formula	symmetry	system	theory	remark	energy of H2's fragments side by side in r2SCAN [eV]
hexagonal Au2ZnGa2(10-10) surface	P63/mmc	-	r²SCAN	on (10−10), next to Au, Ga and Zn	0.44
BaAgTl3	I4mm	(112) surface	r²SCAN	on the Tl side of (112), next to Ag, Ba and Tl	0.06
orthorhombic ScMg2Ni(010) surface	Cmcm	-	r²SCAN	on (010), next to Mg and Sc	-1.74
tetragonal Sc2Mg2Co(001) surface	I4/mmm	-	r²SCAN	on (001), next to Mg and Sc	-0.31
InRuO4	P2/c	(11-1) surface	r²SCAN	on (11−1), next to O and Ru	-1.24
perovskite cerium scandate(100) surface	-	-	r²SCAN	on (100), next to Ce, O and Sc	-0.38
Mn2FeZnN	P4/mmm	(100) surface	r²SCAN	on the MnZn side of (100), next to Mn and Zn	-0.40
hexagonal SmAuGe(10-12) surface	P63mc	-	r²SCAN	on the Au side of (10−12), next to Au and Sm	-0.73
triclinic Ag2Al13(-113) surface	P-1	-	r²SCAN	on (−113), next to Al	0.49
orthorhombic PuNiC2(111) surface	Amm2	-	r²SCAN	on the PuNi side of (111), next to Ni and Pu	-0.96
monoclinic SrMg9Cu3(010) surface	C2/m	-	r²SCAN	on the SrMgCu side of (010), next to Cu and Mg	-0.85
Cu6Au	R-3m	(10-17) surface	r²SCAN	on (10−17), next to Au and Cu	-0.49
orthorhombic YCu4Si2(041) surface	Cmmm	-	r²SCAN	on (041), next to Cu and Si	-0.35
HfZrP	Pnma	(101) surface	r²SCAN	on (101), next to Hf and Zr	-2.32
orthorhombic CaPdIn2(010) surface	Cmcm	-	r²SCAN	on (010), nearest to In	-0.19
tetragonal Ta2Co(211) surface	I4/mcm	-	r²SCAN	on (211), nearest to Ta	-1.01
orthorhombic SrCa2Ti2O7(100) surface	Cmc21	-	r²SCAN	on (100), next to Ca and O	0.01
orthorhombic Sr2Bi2Se5(100) surface	Pnma	-	r²SCAN	on (100), next to Bi and Se	1.15
monoclinic Ba3Si2As4(001) surface	C2/c	-	r²SCAN	on (001), next to As and Si	-0.14
GeSi7	P-43m	(100) surface	r²SCAN	on (100), next to Si	-2.04
orthorhombic BiZr4Te3(001) surface	Pmmn	-	r²SCAN	on (001), next to Zr	0.32
monoclinic Zr4Ru2In5(100) surface	P2/m	-	r²SCAN	on (100), next to In and Zr	-0.36
anti-ThCr2Si2-type Gd2BiO2(001) surface	-	-	r²SCAN	on (001), next to Bi and Gd	-0.04
defect chalcopyrite CdIn2Te4	I-4	(110) surface	r²SCAN	on (110), next to In and Te	1.13